Calculated properties

With DFT (PBEsol), we obtain for the band of the symmetric N-H stretch of weakly hydrogen-bonded NH2 bonded to Hf and Si (one mode per cell) at the reacting site after the step N-H* + HfBr4 → N-HfBr3* + HBr on NH2/NH-terminated β-Si3N4(0001) (6.0 NH2 nm⁻², 6.0 NH nm⁻²) (supercell cross-section 1.5 nm²) (remark: not checked against measurements; the product may have lower forms; rough, from few k-points) an infrared intensity per cell, sum of the two in-plane polarizations of 120 km/mol.
With DFT (PBEsol), we obtain for the band of the O-H stretch of OH bonded to Hf (the lower in wavenumber of 2 such; one mode per cell) at the reacting site before the step O-H* + O-Hf(OH)3* → (O)2Hf(OH)2* + H2O (earlier: HfCl4 binds at O-H and loses Cl as HCl, then H2O replaces the grafted group's Cl with OH, releasing HCl (three times)) on a-SiO2 (4.1 OH/nm²) (supercell cross-section 1.5 nm²) (remark: not checked against measurements; one small patch, and a learned potential made the glass; rough, from few k-points) an infrared intensity per cell, sum of the two in-plane polarizations of 53 km/mol.
Calculations on the band of the bend of OH bonded to three Al (the highest in wavenumber of 4 such; 3 modes per cell) at the reacting site after the step O-H* + HfCl4 → O-HfCl3* + HCl on hydroxylated α-Al2O3(1-102) with terminal and bridging OH densities of 4.1 and 4.1 nm⁻² (supercell cross-section 1.2 nm²) with DFT (PBEsol) (remark: not checked against measurements; the product may have lower forms; rough, from few k-points) yield an infrared intensity per cell, sum of the two in-plane polarizations of 1400 km/mol.
With DFT (PBEsol), we obtain for the band of the symmetric Rh-F stretch of F bonded to three Rh (one mode per cell) at the reacting site before the step F* + BF2* → BF3 (earlier: BF3 dissociates at its bond to F) on clean Rh(111) surface (supercell cross-section 1.0 nm²) (remark: not checked against measurements) an integrated IR absorption intensity per cell, polarised along the surface normal of 3.8 km/mol.
Calculations on the band of the bend of NH bonded to three Al (the 3rd highest in wavenumber of 4 such; one mode per cell) at the reacting site after the step N-H* + HfCl4 → N-HfCl3* + HCl on AlN(10-10) surface with each top-layer Al capped by one NH2 and each top-layer N by one H (supercell cross-section 0.9 nm²) with rev-vdW-DF2 (remark: not checked against measurements; the product may have lower forms) yield an integrated IR absorption intensity per cell, polarised along the surface normal of 8.7 km/mol.
With r²SCAN+rVV10, we obtain for the band of the Hf-F stretch of F bonded to three Hf (mixed with the skeletal bend at Hf bonded to four F and three O; skeletal bend at Hf bonded to five F and three O; 3 modes per cell) on fluorinated monoclinic HfO2(-111), with 18.3 F per nm² (1.3 nm² cell) (remark: not checked against measurements; less sure, as it couples to atoms that were held) an integrated IR absorption intensity per cell, polarised along the surface normal of 0.0 km/mol.
Calculations on the band of the antisymmetric deformation of CH3 bonded to C (4 modes per cell) at the reacting site before the step ZnEt* → Zn* + Et* (earlier: ZnEt2 dissociates at its bond to Et) on clean Ru(0001) surface (supercell cross-section 1.0 nm²) with DFT (PBEsol) (remark: not checked against measurements) yield an integrated IR absorption intensity per cell, polarised along the surface normal of 3.1 km/mol.
With r²SCAN+rVV10, we obtain for the band of the antisymmetric Hf-N stretch of N bonded to two C and Hf (mixed with the rock of CH3 bonded to N; symmetric N-C stretch of CH3 bonded to N; one mode per cell) at the reacting site after the step S-H* + Hf(NMe2)4 → S-Hf(NMe2)3* + HNMe2 on Ge(100)-(2×1):H,SH (one of each per dimer, SH at the same end of every dimer in a row) (supercell cross-section 1.3 nm²) (remark: not checked against measurements; the product may have lower forms) an integrated IR absorption intensity per cell, polarised along the surface normal of 2.9 km/mol.